Computed values

* AlInGa6P2As6 in Cm, No. 8: GFN1-xTB (tight binding) volume 23.4 Å³/atom